Calculated properties

| Formula | Symmetry | Case | Functional | Remark | Result |
|---|---|---|---|---|---|
| TiSi2 | Cmcm | Ag migration by the interstitial mechanism, axes a < c < b | PBEsol on r²SCAN geometries | not checked against measurements | migration barrier (within the (010) plane) 1.64 eV; upper bound on the migration barrier (in all three dimensions) 2.49 eV; solution energy at the highest saddle (against bulk Ag) 6.23 eV |
| Ta adatom at a close-packed Ir(100) step | - | - | RPBE | the same calculation in r2SCAN+rVV10 missed its lab check on barriers | hopping barrier on the upper terrace 1.441 eV; hopping barrier along the step's foot 0.973 eV; barrier for descending the step by a hop, from its upper edge 2.035 eV; Ehrlich-Schwoebel barrier by a hop (descent saddle less terrace saddle) 0.815 eV; barrier for descending the step by exchange, from its upper edge 1.175 eV; Ehrlich-Schwoebel barrier by exchange (descent saddle less terrace saddle) -0.045 eV |
| a-HfO2 with each replaced O exchanged for 2 Cl, 5.0 per nm², starting from the bare surface | - | recoil ejection of HfCl4 from the surface, E_kick = 2.581 eV away from the surface along its normal, on HfCl4 as a whole incl. bridging ligands, single run, 1 Hf-O, 1 Hf-Cl and 1 Cl-Hf anchoring bonds, Hf 1.94 Å below the topmost atom, 1.19 nm² cell, 0 K | r²SCAN molecular dynamics | may be off, as the trajectory didn't conserve energy well; a learned potential made the glass | largest displacement in the slab (as the HfCl4 comes clear) 0.70 Å |
| hydroxylated (101) face of α-cristobalite SiO2 with 4.9 OH nm⁻² present as single silanols | - | gain peak (mostly the symmetric C-H stretch of CH3 bonded to N) in the infrared difference spectrum (after less before, reacting groups only, field normal to the surface, 20 cm-1 line width) of the step La-O-H* + Hf(NMe2)4 → La-O-Hf(NMe2)3* + HNMe2 (earlier: LaCp3 binds at O-H and loses Cp as CpH, then H2O replaces the grafted group's Cp with OH, releasing CpH (twice)), lateral cell size 1.6 nm² | r²SCAN+rVV10 | such values missed their lab check in r2SCAN+rVV10; other bonds also changed, which the equation doesn't show; the product may have lower forms | harmonic wavenumber 2934 cm-1 |
| magnesium oxide (MgO) | - | osmium replacing magnesium, charge +2, spin 1, about D4h symmetry, nucleus: O with 6 Mg at 2.05 to 2.13 Å, 4.68 Å from the atom with the most spin, mean of 16 alike | r²SCAN on HSE06 geometries | in a test radical the isotropic part was over 25% off the all-electron value | isotropic ¹⁷O hyperfine coupling a -0.28 MHz; axial ¹⁷O hyperfine coupling b (A∥ = a + 2b) -0.21 MHz |
| silicon (Si) | - | substitutional carbon atom neighboring interstitial chlorine, spin magnetic moments of 1 and 0 μB in charge states 0 and -1, respectively, metastable in charge state -1 | HISS | one charge would lose its carrier to a band; such values missed their lab check | emission width at 0 K (hole capture at charge -1) 0.19 eV |
| reaction Al(CH3)2Cl* → Al(CH3)2* + Cl* on Al-terminated θ-CuAl2(001) precovered with 8.2 Cl per nm² | - | simulation cell of 1.46 nm² in the surface plane | harmonic transition-state theory on RPBE//rev-vdW-DF2 | the surface itself rearranges; the layer rearranges into a higher form than its reference, and a lower one may exist; only an estimate, as no saddle converged; may be too fast, as any rise to the separated fragments isn't counted; the reactant is unbound in this method, so this means little | log10 of the forward rate constant in s⁻¹ (200 °C) -17.7; log10 of the forward rate constant in s⁻¹ (300 °C) -12.9; log10 of the forward rate constant in s⁻¹ (400 °C) -9.4 |
| β-gallium oxide | - | beryllium replacing gallium neighboring iron replacing gallium, lowest-energy configuration for each charge state | r²SCAN | the supercell may bias an open shell's anisotropy; not checked against measurements | slope of the formation energy with tensile biaxial strain in the (001) plane (charge -1, Fermi level at the valence band top) 73 meV/%; slope of the formation energy with tensile strain under uniaxial stress along [100] (charge -1, Fermi level at the valence band top) 0 meV/% |